Crystal	Space group	Theory	Remark	Result
Al₃Ga₂RuSc₃	P6̄2m	r2SCAN	metallic, and in good metals electrons carry most of the heat	electronic thermal conductivity by Wiedemann Franz at 300 K 29 W/(m K); bulk over shear modulus 1.50; longitudinal sound speed 6.47 km/s; transverse sound speed 3.84 km/s; mean sound speed 4.25 km/s; Debye temperature 487 K; minimum lattice thermal conductivity 1.2 W/(m K)
PaScBa₂O₆	Fm3̄m	r2SCAN	-	highest NQR line (O) 0.282 MHz
Ac₂H₂SeS	P3̄m1	r2SCAN	-	electron density of states mass 0.39 m_e; effective density of conduction states at 300 K 6.1e+18 per cm³; distance to the next conduction band 0.73 eV; hole mass 1.6 m_e; hole density of states mass 2.7 m_e; effective density of valence states at 300 K 1.1e+20 per cm³
GaGd₃N	Pm3̄m	r2SCAN	-	volume 22.2 Å³/atom
Pt₄NbHf	C2/m	r2SCAN	-	mean Bader basin volume (Hf) 11.8 Å³; mean Bader basin volume (Nb) 11.9 Å³; mean Bader basin volume (Pt) 19.1 Å³
CoAsO₂Cl	P2₁/m	HSE06	-	calculated band gap 3.76 eV
Nb₃Ti₃Zr	P2₁/m	r2SCAN	-	largest spin moment within a sphere 0.58 μB
TlPmMo2O8	P4/nnc	r2SCAN shifted to the HSE06 gap	4f levels left out	onset of direct absorption at 1 per μm 4.66 eV; calculated onset above band gap 0.08 eV; onset of direct absorption at 10 per μm 4.98 eV; direct absorption at 589 nm 0.00 per μm; efficiency of an ideal solar cell 0.5 μm thick by direct absorption 0.0 %